DFT-r2SCAN predicts that Rb₂Au₃ in R3̄m has a net moment of 0.0 μB per atom.
DFT-PBE gives CsLiIr₂Se₄ in P6₃/mmc an energy of formation of -0.6 eV per atom.
DFT-PBEsol gives Cs₂AgGdBr₆ in Fm3̄m (remark: the magnetic order is undecided) a net moment of 0.0 μB per atom.
DFT-PBE gives BaCeN₂ in P6₃/mmc a volume of 19 Å³ per atom.
DFT-r2SCAN predicts that KNa₃Pt₂As₄ in Amm2 has a volume of 24 Å³ per atom.
DFT-r2SCAN predicts that Tl₂PtS₃ in P2₁/m has a shear modulus of 13 GPa and a Young's modulus of 35 GPa.
r2SCAN+rVV10 predicts that Bi₂Ni₅O₁₂ in C2/m has a density of 6.91 g/cm³ and a cohesive energy of 4.46 eV/atom.
r2SCAN+rVV10 gives RbAg₂VSe₄ in Pma2 a density of 4.56 g/cm³ and a cohesive energy of 3.53 eV/atom.
DFT-r2SCAN predicts that Ta₂Mn₃Ni in P4/mmm has a volume of 15 Å³ per atom.
r2SCAN with spin-orbit coupling predicts that AgBe₂InTe₄ in I4̄ has a spin splitting at the conduction edge in r2SCAN of 5 meV, a Rashba coefficient of the conduction edge in r2SCAN of 0.35 eV Å, a share of the conduction edge's spins on one axis in r2SCAN of 93 %, an overall share of the conduction edge's spins on one axis in r2SCAN of 49 % and a valley splitting of the valence edge in r2SCAN of 0.000 meV.
DFT-r2SCAN predicts that Sr8Ni in I-4m2 has a density of 2.77 g/cm³, a cohesive energy of 2.07 eV/atom and a states at Fermi level of 0.63 per eV per atom.
r2SCAN+rVV10 predicts that Au2IBr in P-421m has a net moment of 0.0 μB per atom.
the RPA on formation and cohesion (on PBEsol's orbitals) gives orthorhombic LaYO₃ a formation energy by the RPA of -3.70 eV per atom.
DFT-r2SCAN gives TlLuMg₂O₅ in P6₃/mmc a density of 6.82 g/cm³, an energy above competing phases of 187 meV/atom and a cohesive energy of 5.09 eV/atom.
r2SCAN+rVV10 predicts that TaNi₂Si₂ in I4/mmm has a mismatch between the filled Ni d states and palladium's of 0.27 eV.
rev-vdW-DF2 gives CsGaBr₃ in Fm3̄m a density of 4.43 g/cm³ and an energy above competing phases of 29 meV/atom.
DFT-r2SCAN predicts that Li5BiS4 in R-3m has a calculated band gap of 1.9 eV.
DFT-r2SCAN predicts that BaSrAuBi in P4/nmm has an energy of formation of -1.0 eV per atom.
DFT-r2SCAN gives LaTiOsO6 in F-43m an energy of formation of -2.6 eV per atom.
DFT-r2SCAN gives NdMn₄Al₈ in I4/mmm a density of 4.67 g/cm³, an energy above competing phases of 9 meV/atom and a states at Fermi level of 0.32 per eV per atom.
DFT-r2SCAN gives RuGaAl in P4/nmm a density of 7.91 g/cm³, a cohesive energy of 4.80 eV/atom and a states at Fermi level of 0.07 per eV per atom.
DFT-r2SCAN gives Cs2FeAuF6 in Fm-3m an energy of formation of -2.4 eV per atom.
DFT-r2SCAN gives BaNi₅Ge₃ in Cmcm a density of 7.71 g/cm³, an energy above competing phases of 3 meV/atom, a cohesive energy of 4.50 eV/atom and a states at Fermi level of 0.50 per eV per atom.
PBEsol+DMFT at 600 K, paramagnetic predicts that La₂MnVO₆ in C2/m (double counting: following, kelvin: 600) has a gap of the paramagnet by DMFT of 0.9 eV, a paramagnet's largest lasting local moment along one axis by DMFT of 4.8 μB and a largest instantaneous local moment along one axis by DMFT of 4.78 μB.